HSE06 gives the (010) surface of YNbIr2Sb2 (Pmn21) (9.0 Å film) an EA of 3.12 eV.
LDA predicts that the (11-20) surface of NaBeP (P63/mmc) (9.2 Å film) has an EA of 3.23 eV.